DFT results

| formula | symmetry | case | theory | remark | result |
|---|---|---|---|---|---|
| clean Si(001)-2×1, strained by +3.0% in its plane, with its top layer of P | - | reaction 2 P (top layer) → P2(g) + a dimer vacancy (desorption of a group V dimer) at the two atoms of one dimer (bare P and bare P), cell cross-section 2.51 nm² parallel to the surface | RPBE//r2SCAN+rVV10 | not checked against measurements; for the first to leave a perfect terrace | ΔE_rxn (separated products) 4.46 eV |
| CF3COOH on unpassivated Cu2O(111) | - | coverage 0.81 per nm², reacted: split into C2O2F3 (on Cu) and H (on O), 1 O-H bond opened | HSE06-D3//r2SCAN+rVV10 | not checked against measurements; other products may be lower | energy of reactive adsorption from the gas phase, negative for exothermic adsorption -1.85 eV |
| bare Ru(0001) | - | reaction Hf(NMe2)4 → Hf(NMe2)3* + NMe2* (Hf(NMe2)4 = tetrakis(dimethylamido)hafnium) at a full inhibitor layer of hexanethiol (bound by HexSH → C6H13S* + ½ H2; 5.7 per nm²), 1.57 nm² cell, gas at 10 Pa | transition-state theory on optB88-vdW//r2SCAN+rVV10 | not checked against measurements; from a constrained structure, not a true saddle; the inhibitors move aside, over an unknown barrier; with estimated vibrations | log10 of the rate constant from the adsorbed state in s⁻¹ at 250 °C -76.6 |
| second intermediate minimum on the reaction profile for Si–N scission by HF2⁻ in the water-solvated silicon nitride model cluster Si(NH2)2F-NHSiH3 | - | 4 further explicit waters, etchant at 1 mol/L, associative path; at this point: adduct | B3LYP-D4/C-PCM | - | silicon–nitrogen separation along the bond to the leaving group 1.720 angstrom |
| missing tantalum atom on the C40 TaSi2(11-20) surface terminated by a mixed silicon–tantalum layer | - | without reconstruction, thermodynamically most stable termination | DFT (r2SCAN) | this method missed its lab check on pure metals' adatoms; a lower path may exist; a lower form of the defect may exist; may not be converged with the cell's size; this ideal face wouldn't be stable in equilibrium | activation energy for migration across [001] 2.43 eV |
| amorphous SiO2 with 4.1 OH/nm² | - | reaction O-H* + Hf(NMe2)4 → O-Hf(NMe2)3* + HNMe2 (Hf(NMe2)4 = tetrakis(dimethylamido)hafnium) at a full inhibitor layer of butanoic acid (bound by nPrCOOH + OH* → C4H7O2* + H2O; 3.4 per nm²), less one molecule per cell,, cell footprint 1.45 nm² | ωB97M-V//r2SCAN+rVV10 | not checked against measurements; from a constrained structure, not a true saddle; one patch of a glass that a learned potential made; the slab has a lower form; the true top may be higher | transition-state energy referenced to the reactants at infinite separation -1.02 eV; barrier height measured from the adsorbed state 0.07 eV |
| amorphous Ga-Zn oxide (Ga:Zn = 1:1) | - | O atom (bonded to 2 Ga and 1 Zn; to 2 Ga without the defect; 3.22 Å from the defect) at an O vacancy holding two H (charge 0; as two H on metals; the missing O was bonded to 2 Ga and 2 Zn; nearest metals Ga at 1.9 Å, Zn at 2.3 Å, Zn at 2.7 Å, Zn at 3.0 Å and Ga at 3.0 Å) | DFT (r2SCAN) | such values missed their lab check; a learned potential made the glass | C_Q (e²qQ/h) of ¹⁷O 5.26 MHz; EFG tensor asymmetry 0.77 |
| O at the Al(111)/TiN(111) coincidence interface with Ti-terminated TiN | - | one solute per 0.90 nm² of interface, lattice-matched at 13:12 surface cells with a 16.1° twist, mismatch strain of -1.7% and -1.7% taken up by TiN | DFT (r2SCAN) | this method missed its lab check; an idealized interface, with no sites tried inside the TiN; the fracture surfaces are metastable; the conductor would break within itself first | Rice-Wang change in work of separation per solute atom, solute on the TiN fracture surface (negative if embrittling) -1.71 eV; change in Griffith work of interfacial separation due to the solute, per unit area, solute on the TiN free surface after cleavage -0.30 J m⁻² |
| monolayer GaS on a polar monolayer of α-In2Se3-type Ga2S3 | - | 1×1 on 1×1 cells, the polar layer strained to fit, the polar layer's dipole away from GaS, which lies on its sixfold side | HSE06 on r2SCAN+rVV10 geometries | not checked against measurements | calculated band gap 1.99 eV |
| gaseous SiEt(OMe)2 | - | name: ethyldimethoxosilicon | ωB97M-V//ωB97X-D3(BJ) | - | Si-centred 3p character of the orbital holding the additional electron in the structurally relaxed anion 49 %; Si-centred 3s character of the orbital holding the additional electron in the structurally relaxed anion 23 %; C-centred 2p character of the orbital holding the additional electron in the structurally relaxed anion 11 %; O-centred 2p character of the orbital holding the additional electron in the structurally relaxed anion 8 %; RMS radius of the excess-electron orbital in the relaxed anion 1.9 angstrom |
| gaseous SbOCl2⁺ | - | singlet, rearranged, cation of: dichlorooxoantimony | ωB97X-D3(BJ) | - | harmonic wavenumber of normal mode 1 of 6 in order of increasing frequency 100 cm⁻¹; harmonic wavenumber of normal mode 2 of 6 in order of increasing frequency 191 cm⁻¹; harmonic wavenumber of normal mode 3 of 6 in order of increasing frequency 245 cm⁻¹; harmonic wavenumber of normal mode 4 of 6 in order of increasing frequency 452 cm⁻¹; harmonic wavenumber of normal mode 5 of 6 in order of increasing frequency 590 cm⁻¹; harmonic wavenumber of normal mode 6 of 6 in order of increasing frequency 752 cm⁻¹ |
| Ga2O3 with an amorphous structure | - | Ga atom (bonded to 5 O; 3.81 Å from the defect) at interstitial H (charge -1; as H on metal; nearest metals Ga at 1.6 Å, Ga at 2.3 Å, Ga at 2.6 Å, Ga at 2.7 Å and Ga at 3.1 Å) | LAK on r2SCAN geometries | such values missed their lab check; a learned potential made the glass; usually not the lowest form at this charge; includes a lasting rearrangement of the glass | C_Q (e²qQ/h) of ⁷¹Ga -18.5 MHz |
| amorphous In-Ga-Zn oxide (In:Ga:Zn = 5:1:3) | - | metal with a share of the trapped electrons at interstitial H (charge -1; with two electrons trapped on metals) | DFT (r2SCAN) | such values missed their lab check, which had only other elements; a learned potential made the glass; most sites may ionize in a larger cell; some sites aren't minima in HSE06; most sites include a lasting rearrangement of the glass; most sites are probably less stable than at charge +1 | absolute value of C_Q(¹¹⁵In), averaged over the 5 sites with 5-fold oxygen coordination 208 MHz |
| gaseous SbO(OH)2 | - | name: dihydroxooxoantimony | ωB97M-V//ωB97X-D3(BJ) | - | O 2p contribution to the orbital from which the electron is removed in vertical ionisation 95 %; rms radius of the hole orbital for vertical ionization 1.2 angstrom |
| reaction Ta(N(CH3)2)5* → Ta(CH3NCH2)(N(CH3)2)4* + H* on Al-terminated Al3Ta(110) | - | - | RPBE//rev-vdW-DF2 | the barrier may be too low, as DFT didn't follow the whole path; the reactant is unbound in this method, so this means little | activation energy (Ea) relative to the adsorbed reactant state 1.16 eV |
| Al3Zr (zirconium trialuminide) | I4/mmm | carbon displaced off-center from the aluminum lattice site, Al on 4e sites, Al3Zr prototype (D0_23) | RPBE | not checked against measurements | ΔEf relative to the most stable C site (Al-rich limit set by E_f = 0 for a native defect) 2.09 eV; ΔEf relative to the most stable C site (Zr-rich limit set by E_f = 0 for a native defect) 1.25 eV; defect formation energy relative to the lowest-energy C site, with chemical potentials halfway between their extremes 1.65 eV |